## Ir<sub>3</sub>Sn<sub>7</sub> intermetallic (Im-3m), (100)-oriented surface, top layer 2 Sn (out of IrSn<sub>4</sub>), then 2 Sn and, on the other side, top layer IrSn<sub>2</sub> (out of IrSn<sub>4</sub>), then Ir<sub>4</sub>Sn<sub>4</sub>
r2SCAN results
mean surface energy γ: 0.89 J m⁻²
average of the principal surface stresses (mean of both faces, tension positive): 1.4 N/m

## Sc<sub>2</sub>MgGa<sub>2</sub> intermetallic (P4/mbm), (110)-oriented surface, top layer 2 Mg, then Sc and, on the other side, top layer Sc, then Ga
r2SCAN results
mean surface energy γ: 1.48 J m⁻²
average of the principal surface stresses (mean of both faces, tension positive): 0.4 N/m

## SrCu<sub>9</sub>Sn<sub>4</sub> intermetallic (I4/mcm), (110)-oriented surface, top layer Sr, then Sn and, on the other side, top layer Sn, then Cu
r2SCAN results
mean surface energy γ: 1.11 J m⁻²
average of the principal surface stresses (mean of both faces, tension positive): 0.5 N/m

## Sr<sub>2</sub>YRhO<sub>6</sub> (strontium yttrium rhodium oxide) (P2<sub>1</sub>/c), (001)-oriented surface, top layer O, then 2 Sr and, on the other side, top layer 2 O, then YRh
r2SCAN results
mean surface energy γ: 1.15 J m⁻²
average of the principal surface stresses (mean of both faces, tension positive): 0.4 N/m